Computed values

## α-cristobalite SiO2(101) slab bearing 4.9 single silanols (≡Si-OH) per square nanometer of surface, band of the skeletal bend at CH bonded to two C and Hf (mixed with the bend of CH bonded to two C and Hf; skeletal bend at Hf bonded to 10 C, Cl and O; the higher in wavenumber of 2 such; 4 modes per cell) at the reacting site after the step O-H* + HfCp2Cl2 → O-Hf(C5H5)2Cl* + HCl, A_cell = 1.6 nm²
r²SCAN+rVV10 results
remark: the product may have lower forms
fraction of the band's vibrational character from the assigned motion: 50 %

## w-Al0.67Sc0.33N(0001) capacitor (Mo(110) electrodes, shorted, V = 0), 8 cation planes thick, ordered alloy with zigzag chains of the rarer cation, bcc Mo strained to fit the film, abrupt single-domain model, with Nb in place of the metal of the electrode's first plane at its top interface, polarized away from the top interface
r²SCAN+rVV10 results
remark: not checked against measurements
out-of-plane internal field E_int in the film (positive if parallel to the polarization): 4.5 MV/cm

## MgAl2O4 spinel, P at the Mg position
DD-RSH-CAM results
d_min(P–O), q = +3: 1.55 Å
off-centre displacement of the P atom at charge +3: 0.01 Å
d_min(P–O), q = +1: 1.62 Å
off-centre displacement of the P atom at charge +1: 1.03 Å
d_min(P–O), q = -1: 1.96 Å
off-centre displacement of the P atom at charge -1: 0.61 Å

## wurtzite CdS (P63mc) with Br on 2.78% of the S sites (5.5×10²⁰ cm⁻³), periodic array of neutral dopants, at the undoped r2SCAN+rVV10 lattice, no spin-orbit coupling
TASK on r²SCAN geometries results
remark: the same calculation in HSE06 missed its lab check
optical effective mass for E ∥ c (pure host, rigid bands, equal electron count): 0.366 m0
in-plane (⊥ c) electron optical mass for the rigid-band host at equal carrier concentration: 0.413 m0

## reaction of adsorbed Si3H8 with adsorbed chlorine to form adsorbed SiH3SiH2SiH2 and adsorbed HCl on Ni/Si-terminated NiSi(111) carrying 6.9 preadsorbed Cl atoms per nm², lateral cell area: 1.16 nm²
RPBE//rev-vdW-DF2 results
remark: the surface itself rearranges
reverse activation barrier from the separately adsorbed products: 1.27 eV

## one Si atom on free-standing monolayer 1H-MoS2 with two S vacancies, one in each face and as close as they can be, where it lands
HSE06-D3(BJ) on r²SCAN+rVV10 geometries results
remark: bonds of the sheet break open
calculated electronic bandgap at the Gamma point (periodic sheet, 79 atoms): 1.63 eV

## Si(100)(2×1) with two F atoms per dimer (one on each Si), etch step (*Si)SnF3 → *SiF + SnF2(g) (SnF2 leaving; once the site has reacted with 2 F2; Sn in place of the reacting Si atom), 1.18 nm² slab model
transition-state theory on rev-vdW-DF2//r²SCAN+rVV10 results
remark: r2SCAN+rVV10 missed its lab check on barriers
log10 rate constant for passage through the transition state (s⁻¹, T = 25 °C): 7.7
log10 rate constant for passage through the transition state (s⁻¹, T = 250 °C): 9.9
log10 rate constant for passage through the transition state (s⁻¹, T = 600 °C): 11.1

## inward diffusion of H at the Si/Ti-terminated TiSi(210) surface, axes b < c < a, 1.0 H atoms/nm², from its most stable site on the surface to that up to 2.15 Å deep
RPBE on rescaled rev-vdW-DF2 geometries results
remark: not checked against measurements
overall energy barrier without zero-point correction: 0.51 eV

## rhombohedral LaAlO3 [R-3c], Fe on Al's site
r²SCAN results
remark: this charge state isn't settled
d_min(Fe–O), q = +1: 1.86 Å
off-centre displacement of the Fe atom at charge +1: 0.00 Å

## Ga7AlAs8 [F-43m], Ca at the Al position, chemically ordered alloy
r²SCAN with HSE06 band edges results
remark: this method missed its lab check
most positive stable charge: 0.00 e
q_min (lowest stable charge state): -1 e

## clean m-ZrO2(-111), O atom (in ClOS; bonded to S, and to Zr of the surface) of reacted SOCl2 (split into ClOS (on O and Zr) and Cl (on Zr)), adsorbate coverage of 0.75 per nm²
r²SCAN on r²SCAN+rVV10 geometries results
remark: other products may be lower
ground-state partial charge on O from Bader analysis: -1.26 e
Bader charge of O with the core hole (hole charge included): -0.76 e
adsorbate Bader electron gain in the core-hole state (overstates charge transfer): 0.31

## reaction 13 Al(C2H5)3(g) + 5 Ni(CH2CHCH2)2(g) → Ni5Al3(s) + 10 Al(CH2CHCH2)(C2H5)2(g) + 19/2 C2H4(g) + 19/2 C2H6(g)
RPBE//rev-vdW-DF2 results
remark: this method missed its lab check, putting depositions too far uphill
ΔEel for the reaction: -7.30 eV
Gibbs free energy of reaction at 200 °C and 1 bar partial pressure of each gas: -13.61 eV
Gibbs free energy of reaction at 300 °C and 1 bar partial pressure of each gas: -14.89 eV
Gibbs free energy of reaction at 400 °C and 1 bar partial pressure of each gas: -16.11 eV

## a-InGaZnO (In:Ga:Zn = 5:1:6), O atom (bonded to 3 In; to 4 In without the defect; 3.64 Å from the defect) at an O vacancy (charge 0; the missing O was bonded to 3 In; nearest metals In at 1.5 Å, In at 2.2 Å, In at 2.6 Å, In at 3.5 Å and Zn at 3.5 Å)
r²SCAN results
remark: not checked against measurements; a learned potential made the glass; includes a lasting rearrangement of the glass; with the core hole its sign may differ
initial-state O 1s core-level binding energy shift relative to the O average in the defect-free film: -0.43 eV
initial-state O 1s core-level shift (CLS) from the same atom's binding energy in the pristine structure: -0.30 eV

## Si-C bond-breaking step in wet etching of low-k SiCOH (modeled by the Si(OH)3-CH3 cluster) by aqueous OH⁻, etchant 1 mol dm⁻³, 1 additional explicit solvent water, associative mechanism
PBE0-D3(BJ)/SMD//B3LYP-D4 results
remark: this method missed its lab check; the change with temperature is unreliable; B3LYP-D4 and ωB97M-V disagree, so the saddle may be misplaced; with so few waters the barrier may be far off
log10 of the pseudo-first-order Eyring rate constant per bond in s⁻¹ at 80 °C and 1 mol/L etchant: -4.5

## bilayer of GaSe-type GaInS2 (S-Ga-In-S from the bottom) on GaSe in AbbA BccB stacking, stacking order: bottom → top, anions: uppercase, in-plane lattices: strained to match
HSE06 on r²SCAN+rVV10 geometries results
remark: not checked against measurements
E_VBM − E_vac (top-side vacuum, k at 0.14 of Γ→K): -6.569 eV
layer 1 character of the valence-band maximum (bottom layer = 1): 71 %
layer 2 character of the valence-band maximum (bottom layer = 1): 29 %
zone-center conduction-band minimum (CBM) measured from the upper-surface vacuum level: -4.311 eV
fraction of the CBM state localized on layer 1 from the bottom: 9 %
fraction of the CBM state localized on layer 2 from the bottom: 91 %

## wurtzite GaN [P63mc], Be on Ga's site next to Mn on Ga's site, charge +1, spin 1, about Cs symmetry, nucleus: Ga with 4 N at 1.92 to 2.04 Å, 3.19 Å from the atom with the most spin, mean of 2 alike
r²SCAN on HSE06 geometries results
remark: the isotropic part lacks core polarization; in a test radical the isotropic part was over 25% off the all-electron value
A_iso(⁶⁹Ga): 31.5 MHz
⁶⁹Ga anisotropic hyperfine parameter b (A∥ = a + 2b): 2.60 MHz

## Ag_4/TiO2(110) (rutile, clean surface), unreacted with the surface
r²SCAN+rVV10 results
remark: this method missed its lab check; depends on the slab's thickness
flat-lying to heaped or upright conversion energy: 0.13 eV

## TaN [P-62m], Sn migration by the interstitial mechanism
PBEsol on r²SCAN geometries results
remark: not checked against measurements; may not be converged with the cell's size
transition-state solution energy of Sn, highest saddle, vs. elemental bulk Sn: 14.45 eV

## I adatom on Si-terminated tetragonal MoSi2(112) at an I precoverage of 5.6 nm⁻², lateral cell area: 1.24 nm²
rev-vdW-DF2 results
remark: the surface itself rearranges; the layer rearranges into a higher form than its reference, and a lower one may exist
d_min(I–Si), adsorbate I to surface Si: 2.51 Å
d_min(I–Mo), adsorbate I to surface Mo: 2.88 Å

## Ba,Nb-codoped polar orthorhombic ZrO2 (Pca2₁) with 6.25% Ba and 12.5% Nb on the cation sites, cell and ions relaxed to zero stress, single Zr26Nb4Ba2O64 SQS cell
r²SCAN+rVV10 results
ρ: 6.078 g cm⁻³
effective polar-mode frequency: 283 cm^-1

## a-InGaZnO (In:Ga:Zn = 1:2:1), O atom (bonded to 1 In and 2 Ga; 2.71 Å from the defect) at an O vacancy (charge +2; the missing O was bonded to 1 In and 2 Ga; nearest metals Ga at 2.0 Å, In at 2.4 Å, Ga at 3.0 Å, Ga at 3.1 Å and Ga at 3.2 Å)
HSE06 on r²SCAN geometries results
remark: such values missed their lab check; a learned potential made the glass
electric quadrupole coupling constant C_Q of the O-17 nucleus: 5.31 MHz

## AlN, P at the N position, q = +4
r²SCAN results
remark: such values missed their lab check, which had only other elements; metastable, as the same atoms form a lower defect; an unsure alignment
initial-state Al 2p core-level shift ΔEB with respect to the perfect crystal for the atom at 2.2 Å from the defect centre: 2.13 eV
initial-state Al 2p core-level shift ΔEB with respect to the perfect crystal for the atom at 2.3 Å from the defect centre: 2.16 eV
initial-state Al 2p core-level shift ΔEB with respect to the perfect crystal for the atom at 2.6 Å from the defect centre: 2.17 eV
initial-state Al 2p core-level shift ΔEB with respect to the perfect crystal for the atom at 2.7 Å from the defect centre: 2.38 eV
initial-state Al 2p core-level shift ΔEB with respect to the perfect crystal for the atom at 3.2 Å from the defect centre: 2.29 eV
initial-state Al 2p core-level shift ΔEB with respect to the perfect crystal for the atom at 3.3 Å from the defect centre: 1.71 eV

## six-coordinated surface site of ScF3(100), reaction Sc(CO)2* + 3 F* → Sc vacancy + ScF3(CO)2(g) at a top Sc atom (originally bonded to 6 F), A = 1.62 nm² per surface cell
rev-vdW-DF2//r²SCAN+rVV10 results
remark: not checked against measurements; a state may be metastable; includes a rearrangement of the surface; the vacancy's form may be peculiar to r2SCAN+rVV10
E_des(etch product): 2.90 eV

## gas-phase dissociative ionization e⁻ + V(O)Et3 → V(O)Et2 + C2H5⁺ + 2 e⁻
PBE0-D3(BJ)//ωB97X-D3(BJ) results
remark: not checked against measurements
thermochemical threshold Eth(0 K): 10.10 eV